DFT results

| Formula | Case | Theory | Remark | Result |
|---|---|---|---|---|
| otherwise H-covered 4H-SiC(0001) | reaction CH3* + H* → CH2* + H2(g) (elimination from an adsorbed fragment; the group's H leaves with the other site's H, and its C atom bonds to that site) at two neighbouring top atoms (Si-CH3 and Si-H), 0.98 nm² cell | HSE06-D3(BJ)//r2SCAN+rVV10 with a ωB97M-V cluster correction | not checked against measurements | Ea 4.03 eV; reverse energy barrier from the product state before desorption 1.32 eV |
| hydroxylated (-111) surface of monoclinic ZrO₂, with 4.5 bridging OH groups per nm² | reaction C3H9OSi* + H2O → C3H10OSi + OH* at a full inhibitor layer of (dimethylamino)trimethylsilane (bound by SiMe3(NMe2) + H* → SiC3H9* + C2H7N; 3.0 per nm²), 1.33 nm² surface unit cell | HSE06-D3(BJ)//r2SCAN+rVV10 | r2SCAN+rVV10 missed its lab check on layers' densities and losses; a higher saddle may lie on the way | barrier height measured from the adsorbed state 0.93 eV; ETS relative to the separated reactants 0.19 eV |
| bare W(110) | reaction WOCl4 → WOCl3* + Cl* at a full inhibitor layer of butanethiol (bound by BuSH → C4H9* + S* + ½ H2; 2.7 per nm²), 1.48 nm² cell | optB88-vdW//r2SCAN+rVV10 | not checked against measurements; an unconfirmed saddle; the adsorbed precursor is ionized, so this holds only at about one per cell; the inhibitors move aside, over an unknown barrier; the top may be a constrained point on the way into the layer | barrier height measured from the adsorbed state 0.59 eV |
| methylated amorphous SiO₂ as a model for SiOCH, with 2.8 Si–CH₃ nm⁻² and 1.4 OH nm⁻² | reaction C6H15OSi* + H* → C6H16OSi at a full inhibitor layer of butyl(dimethylamino)dimethylsilane (bound by SiMe2(nBu)(NMe2) + H* → SiC6H15* + C2H7N; 0.7 per nm²), 1.45 nm² surface unit cell | HSE06-D3(BJ)//r2SCAN+rVV10 | r2SCAN+rVV10 missed its lab check on layers' densities and losses; from a constrained structure, not a true saddle; one patch of a glass that a learned potential made; the products lie above the transition state; the saddle may be that of another motion; the slab may have a lower form | Ea 5.91 eV |
| bare (100) face of TiN | reaction Hf(NMe2)4 → C8H23HfN4* + H* (by C-H scission, on the surface's metal atoms; Hf(NMe2)4 = tetrakis(dimethylamido)hafnium) at a full inhibitor layer of acetic acid (bound by AcOH → C2H3O2* + ½ H2; 5.6 per nm²), 1.78 nm² surface unit cell | r2SCAN+rVV10 | not checked against measurements; from a constrained structure, not a true saddle; its electronic state is in doubt | barrier height measured from the adsorbed state 3.13 eV |
| amorphous HfO₂ (6.7 F nm⁻²) | ligand transfer F* + HI → I* + HF, which hands I to a top Hf atom (originally bonded to 5 F and 1 O), surface unit cell of 1.19 nm² | RPBE//r2SCAN+rVV10 | r2SCAN+rVV10 missed its lab check on barriers; one patch of a glass that a learned potential made; the barrier may be largely the molecule's release from another site; the products lie above the transition state; the saddle covers only part of the step; the surface is metastable, as it has a lower form | barrier height measured from the adsorbed state 0.43 eV; transition state energy with respect to the separated reactants 0.50 eV; maximum energy climb along the path through desorption, from any state to a later one 0.53 eV |
| NiAl(110) with 1.1 Br per nm² on the terrace | etch step *NiBr + *Br → NiBr2(g) (the Ni is an adatom, and takes Br from the terrace), surface unit cell of 0.92 nm² | RPBE//r2SCAN+rVV10 | not checked against measurements | Ea 0.07 eV; transition-state energy relative to the adsorbed products 0.16 eV |
| amorphous Al2O3 | reaction Al-O + HBr → Al-Br + H-O of one molecule with one Al-O bond, at one 1.74 Å bond picked as typical, with the attacked Al bonded to 4 O, and the leaving O to 3 Al at angles of 114° and 116° to the bond | r2SCAN on r2SCAN+rVV10 geometries | barely checked against measurements; a learned potential made the glass; other bonds change too; probably about 0.2 eV too low, to judge by coupled cluster on molecules; the search is unsure in glasses with a metal; the highest of 2 saddles; includes the molecule's move from another atom, where it may react more easily; the attacked bond doesn't fully break; a higher saddle may lie on the way; the search may have missed a lower form | reaction barrier measured from the molecule's most stable state beside the bond 1.12 eV |
| NiCl₂(10-14) surface | ligand transfer Cl* + HI → I* + HCl, which hands I to a top Ni atom (originally bonded to 5 Cl), surface unit cell of 1.44 nm² | r2SCAN+rVV10 | this method missed its lab check on barriers; the saddle may be that of another motion | barrier height measured from the adsorbed state 1.06 eV; transition state energy with respect to the separated reactants 0.63 eV; transition-state energy relative to the adsorbed products 1.02 eV |
| adsorbate-free Si(001)-(2×1) | reaction SiH3CH3(g) → SiH2CH3* + H* (dissociative adsorption) at neighbouring atoms of two dimers in one row (bare Ge and bare Ge), surface cell area 2.36 nm² | rev-vdW-DF2//r2SCAN+rVV10 | r2SCAN+rVV10 missed its lab check on barriers; a state with two lone dangling bonds may have a lower, spin-polarized form | ΔE‡ (from the adsorbed state) 0.61 eV; ETS relative to separated reactants 0.17 eV; Ea,rev 1.32 eV; overall barrier height, largest energy difference between any state and a later, higher one 0.61 eV |
| clean GaN(000-1)-(2×2) surface with Ga adatoms | reaction C3H8(g) → CH(CH3)2* + H* (dissociative adsorption; CH(CH3)2 goes to the Ga adatom and H to the N rest atom) at an adatom and the nearest rest atom (bare Ga and bare N), surface cell area 1.05 nm² | HSE06-D3(BJ)//r2SCAN+rVV10 | r2SCAN+rVV10 missed its lab check on barriers | ΔE‡ (from the adsorbed state) 1.09 eV; ETS relative to separated reactants 0.55 eV; Ea,rev 3.36 eV; overall barrier height, largest energy difference between any state and a later, higher one 1.09 eV |
| Al(111) clean surface | reaction MoO2Cl2 → MoOCl2* + O* (dissociative adsorption), surface cell area 1.10 nm² | rev-vdW-DF2//r2SCAN+rVV10 | r2SCAN+rVV10 missed its lab check on barriers; a barrierless path may exist; a higher saddle may lie on the way; a lower path may exist; a structure isn't fully relaxed; other bonds change too; the saddle covers only a later part of the step | Ea (relative to the path's starting point) 0.07 eV |
| Ge(110), with one H on each top Ge atom | etch step (*Ge)(*GeH)2GeH + H2O(g) → (*Ge)(*GeH)2Ge(OH) + H2(g) (H2O replacing H), 1.36 nm² cell | HSE06-D3(BJ)//r2SCAN+rVV10 with a CCSD(T) cluster correction | r2SCAN+rVV10 missed its lab check on barriers | barrier height ΔE‡ above the adsorbed pre-reaction complex 2.13 eV; TS energy relative to isolated reactants 2.01 eV; backward activation energy Ea,b (adsorbed products as reference) 2.02 eV; overall activation barrier including desorption (largest uphill energy difference from any state to a later one) 2.13 eV |
| H-terminated Si(100)-(2×1), one H per dimer atom | etch step H2O2(g) → H2O (near the surface, with no covalent bond to it) + O (on a further Si and a further Si), with the surface's Si-Si parted (the first reaction of H2O2 near the Si-Ge back bond of (*Ge)2(*SiH)SiH; Ge in place of two of the site's Si neighbours), surface unit cell of 1.18 nm² | r2SCAN+rVV10 | this method missed its lab check on barriers; another bond may react more easily | barrier height measured from the adsorbed state 0.73 eV; transition state energy with respect to the separated reactants 0.44 eV; reverse reaction barrier 5.38 eV; maximum energy climb along the reaction path, from any state to a later one 0.73 eV |
| clean GaSb(110) | reaction N (adatom) + Sb (top layer) → N (top layer) + Sb (adatom) (an adatom's exchange into the top layer), 1.58 nm² cell | RPBE//r2SCAN+rVV10 | not checked against measurements; other bonds change too | Ea 0.51 eV; Ea,rev 0.32 eV |
| amorphous WO₃ slab with a surface OH density of 4.1 per nm², modeling the native oxide on tungsten | reaction C3H9Si* + H2 → C3H10Si + H* at a full inhibitor layer of (dimethylamino)trimethylsilane (bound by SiMe3(NMe2) + H* → SiC3H9* + C2H7N; 2.7 per nm²), 1.46 nm² surface unit cell | HSE06-D3(BJ)//r2SCAN+rVV10 | r2SCAN+rVV10 missed its lab check on layers' densities and losses; a higher saddle may lie on the way; one patch of a glass that a learned potential made | barrier height measured from the adsorbed state 2.31 eV; ETS relative to the separated reactants 2.21 eV |
| H-covered AlN(0001)-(2×2) surface with N adatoms | reaction In(CH3)3(g) + H* → In(CH3)2* + CH4(g) (exchange with a surface group; the molecule's C atom bonds to the surface group's H atom, and the rest of the molecule stays on the surface) at a surface N adatom, surface cell area 1.00 nm² | rev-vdW-DF2//r2SCAN+rVV10 | not checked against measurements; a higher saddle may lie on the way | ΔE‡ (from the adsorbed state) 1.40 eV; ETS relative to separated reactants 0.49 eV; energy barrier of the reverse surface reaction, from adsorbed products 1.47 eV |
| amorphous Ta₂O₅ with 4.7×10¹⁴ OH/cm² | reaction O-H* + Zr(NMe2)4 → O-Zr(NMe2)3* + HNMe2 (first ligand exchange), surface cell area 1.27 nm² | r2SCAN+rVV10 | this method missed its lab check on barriers; a barrierless path may exist; a lower path may exist; one patch of a glass that a learned potential made | ΔE‡ (from the adsorbed state) 0.03 eV; ETS relative to separated reactants -1.63 eV; energy barrier of the reverse surface reaction, from adsorbed products 0.56 eV |
| clean Ru(0001) surface | reaction AlH3(NMe3) → AlH2(NMe3)* + H* (AlH3(NMe3) = trihydrido(trimethylamine)aluminium), 1.01 nm² surface unit cell | RPBE//r2SCAN+rVV10 | r2SCAN+rVV10 missed its lab check on barriers | barrier height measured from the adsorbed state 0.11 eV; ETS relative to the separated reactants -2.84 eV |
| clean Mo(110) surface | reaction Mo(PhEt)2 → C16H19Mo* + H* (by C-H scission; Mo(PhEt)2 = bis(ethylbenzene)molybdenum) at a full inhibitor layer of (dimethylamino)trimethylsilane (bound by SiMe3(NMe2) → SiC5H14N* + ½ H2; 2.0 per nm²), 1.54 nm² surface unit cell | optB88-vdW//r2SCAN+rVV10 | not checked against measurements; an unconfirmed saddle | barrier height measured from the adsorbed state 1.52 eV |
| hydroxylated rutile SnO2(110), with 4.7 terminal OH and 4.7 bridging OH per nm² | reaction (O)2Sn(NMe2)2* + H2O → (O)2Sn(NMe2)(OH)* + HNMe2 (co-reactant's ligand exchange; following O-H* + Sn(NMe2)4 → O-Sn(NMe2)3* + HNMe2 and then O-H* + O-Sn(NMe2)3* → (O)2Sn(NMe2)2* + HNMe2; the grafted Sn is bonded to two O of the surface), 1.29 nm² cell | HSE06-D3(BJ)//r2SCAN+rVV10 | r2SCAN+rVV10 missed its lab check on barriers; a lower path may exist; sensitive to the slab's thickness; the starting fragment isn't quite the equation's | ΔE‡ (from the adsorbed state) 0.59 eV; ETS relative to separated reactants -0.14 eV; energy barrier of the reverse surface reaction, from adsorbed products 0.87 eV; overall barrier height, largest energy difference between any state and a later, higher one, counting desorption 0.90 eV |
| beta-Si₃N₄ (0001) surface, 6.0 NH₂/nm² + 6.0 NH/nm² | reaction N-HfCl2(NH2)* + NH3 → N-HfCl(NH2)2* + HCl (co-reactant's ligand exchange; following N-H* + HfCl4 → N-HfCl3* + HCl and then N-HfCl3* + NH3 → N-HfCl2(NH2)* + HCl; the grafted Hf is bonded to one N and three NH2 of the surface), surface cell area 1.50 nm² | RPBE//r2SCAN+rVV10 | r2SCAN+rVV10 missed its lab check on barriers | Ea from an intermediate 1.10 eV; ETS relative to separated reactants 0.85 eV; energy barrier of the reverse surface reaction, from adsorbed products 0.92 eV; overall barrier height, largest energy difference between any state and a later, higher one, counting desorption 1.51 eV |
| otherwise clean Si(001)-2×1, with one As atom as the first atom's partner in its dimer | reaction H* + H* → H2(g) (recombinative desorption) at neighbouring atoms of two dimers in one row (Si-H and Si-H), 2.36 nm² cell | RPBE//r2SCAN+rVV10 | r2SCAN+rVV10 missed its lab check on barriers; a bare dimer is flat rather than buckled in some state | Ea 2.05 eV; energy barrier of the reverse surface reaction, from adsorbed products 0.09 eV |
| Re(0001) with a terrace O coverage of 1.0 nm⁻² | etch step *ReO + *O → ReO2(g) (the Re is an adatom, and takes O from the terrace), surface unit cell of 1.05 nm² | RPBE//r2SCAN+rVV10 | not checked against measurements | Ea 0.67 eV; transition-state energy relative to the adsorbed products 0.25 eV |